Simulation summary

Task: estimate the DFT (PBEsol) result for ordered Hf0.5Zr0.5Mo2O8 in C2, monoclinic.
Answer: m_e* 1.61 m_0

Q: What does DFT (r2SCAN) give for magnesium metasilicate post-perovskite in Cmcm, orthorhombic (under uniaxial strain of +2.4% in the [100] direction, other dimensions fixed)?
A: The m_e* is 0.38 m_0.

Task: estimate the HISS+SOC result for C12H30I4N2 in C2/m, monoclinic (at 3 GPa).
Answer: m_e* 1.81 m_0

Q: What does DFT-LDA give for SnAlAuSe4 in I-4, tetragonal?
A: The m_e* is 0.07 m_0.

Task: estimate the DFT (PBEsol) result for BaBi2O4 in Fd-3m.
Answer: m_e* 0.41 m_0

Task: estimate the hybrid DFT (HSE06) result for ZnSnMg2O4 in P2/m, monoclinic.
Answer: m_e* 0.44 m_0

Q: What does AM05 give for tetragonal calcium titanium trioxide perovskite (uniaxial strain ∥ [110]: -1.5%) (remark: doubtful)?
A: The m_e* is 0.76 m_0.

Q: What does rMS-RPBEl give for β-triberyllium dinitride ((0001) biaxial strain, ε_∥ = +3%, ε_⊥ = 0)?
A: The m_e* is 0.34 m_0.

Q: What does DFT-LDA give for rocksaline WMgN2 (biaxial ε_∥ = +2%, (0001) plane)?
A: The m_e* is 0.44 m_0.

Task: estimate the DFT (PBEsol) result for Al3BN4 in R3m, rhombohedral.
Answer: m_e* 0.38 m_0

Q: What does DFT (PBEsol) give for TlInF6 in P-3, trigonal?
A: The m_e* is 0.63 m_0.

Task: estimate the rev-vdW-DF2 result for H6SeSBr2 in R3m, rhombohedral (biaxial ε_∥ = +1%, (0001) plane).
Answer: m_e* 0.52 m_0

Q: What does rev-vdW-DF2 give for ScGa2B3N6 in P-62m, hexagonal (remark: doubtful: it relaxed to a cell whose proportions differ from the given one's by over 8%)?
A: The m_e* is 0.61 m_0.

Task: estimate the DFT (PBEsol) result for MnRb3Cl5 in I4/mcm, tetragonal (remark: doubtful).
Answer: m_e* 6.92 m_0

Task: estimate the DFT (PBEsol) result for WYbMg2O6 in R3, rhombohedral.
Answer: m_e* 1.78 m_0

Task: estimate the hybrid DFT (HSE06) result for InGa3Al4N8 in P3m1 (+2.25% uniaxial strain along [0001], other dimensions held).
Answer: m_e* 0.34 m_0

Q: What does hybrid DFT (HSE06) give for ZrO2 in P42/nmc?
A: The m_e* is 0.79 m_0.

Q: What does DFT (PBEsol) give for chalcopyrite cadmium tin diphosphide (biaxial ε_∥ = +2%, (100) plane) (remark: doubtful: the gap is so narrow that the bands may be inverted)?
A: The m_e* is 0.03 m_0.
Measurements on unstrained CdSnP2 (chalcopyrite, I-42d) find an electron mass of 0.036 m_e (300 K).

Q: What does r2SCAN+D3(BJ)-ATM give for AgLi3I4 in Pc, monoclinic?
A: The m_e* is 0.35 m_0.

Task: estimate the AM05 result for HgMg4Se2Te3 in R3m (+1.6% uniaxial strain along [11-20]).
Answer: m_e* 0.13 m_0

Q: What does DFT (r2SCAN) give for double perovskite YbNaCs2Cl6 (biaxial ε_∥ = -1.2%, (001) plane)?
A: The m_e* is 1.16 m_0.

Task: estimate the PBEsol+D3(BJ) result for CaS2C2O6Cl6 in R-3.
Answer: m_e* 1.62 m_0

Q: What does DFT (PBEsol) give for TlVF8 in Amm2?
A: The m_e* is 0.50 m_0.

Task: estimate the r2SCAN+D3(BJ) result for C8H18N2O4 in C2/m (at 1 GPa) (remark: doubtful).
Answer: m_e* 1.96 m_0